r²SCAN molecular dynamics predicts that the Sb recoil in Sb2Te3 (tetradymite structure, bonded to 6 Te, 140-atom cell at 0 K, at r2SCAN+rVV10's lattice, kicked about 3° off the line of one of its bonds, towards that neighbour, 3° from pointing at a bonded neighbour, 54° from the c axis, on a line that passes 0.1 Å from the Te atom 3.0 Å ahead, one trajectory after a recoil of 14.3 eV) has a PE at 7.56 fs, referenced to the perfect lattice of 0.38 eV, a PE at 9.96 fs, referenced to the perfect lattice of 0.74 eV, a PE at 17.44 fs, referenced to the perfect lattice of 3.26 eV, a PE at 23.12 fs, referenced to the perfect lattice of 6.37 eV, a PE at 34.91 fs, referenced to the perfect lattice of 5.61 eV and a PE at 51.77 fs, referenced to the perfect lattice of 1.87 eV.
PBEsol on r²SCAN geometries predicts that the Ga recoil in GaN (#186) (wurtzite structure, bonded to 4 N, 192-atom cell at 0 K, kicked along [0.78 0.11 -0.89 -1], 52° from pointing at a bonded neighbour, on a line that passes 1.1 Å from the Ga atom 4.4 Å ahead, one trajectory after a recoil of 29.7 eV) (remark: not checked against measurements) has a maximum potential energy along the trajectory relative to the perfect crystal of 21.78 eV.
r²SCAN molecular dynamics predicts that the O recoil in ZnGaInO4 (layered, Ga/Zn-ordered structure, axes b < a < c, bonded to 1 Ga and 3 In, 182-atom cell at 0 K, kicked along [-0.05 1 0.05], 39° from pointing at a bonded neighbour, on a line that passes 0.5 Å from the O atom 3.3 Å ahead, one trajectory after a recoil of 15.7 eV) (remark: may be off, as a trajectory didn't conserve energy well; may depend on the k-points and the cell's size) has a PE at 314.46 fs, referenced to the perfect lattice of 9.37 eV.
HSE06 on r²SCAN geometries predicts that the Ga recoil in GaSb (#216) (bonded to 4 Sb, 144-atom cell at 0 K, kicked along [-1 1 0.2], 43° from pointing at a bonded neighbour, on a line that passes 0.6 Å from the Ga atom 4.3 Å ahead, one trajectory after a recoil of 7.57 eV) (remark: not checked against measurements) has a maximum potential energy along the trajectory relative to the perfect crystal of 7.18 eV.